{"compound": "hexagonal Hf2S (0001) surface", "space_group": "P63/mmc, No. 194", "system": "top layer a half-occupied layer of S, then Hf", "method": "r2SCAN meta-GGA", "work function [eV]": 4.9}
{"compound": "monoclinic ZrO2", "space_group": "P21/c, No. 14", "system": "N(O)-Nb(Zr) pair", "method": "PBE0", "remark": "N_O–Nb_Zr(+6) may not be converged", "binding energy of the complex for N(O)[+5] + Nb(Zr)[+1] ⇌ (N(O)–Nb(Zr))[+6] (positive = bound) [eV]": -0.38}
{"compound": "Ti3Rh2In3", "space_group": "P-62m", "system": "dilute Al solute", "method": "r2SCAN meta-GGA", "remark": "it replaces In", "solution energy at the solubility limit [eV]": 0.76, "change in volume on solute incorporation [Å³ per solute atom]": -4.7}
{"compound": "C15 YRh2 (100) surface", "system": "top layer 2 Rh, then Y", "method": "r2SCAN meta-GGA", "work function [eV]": 4.2}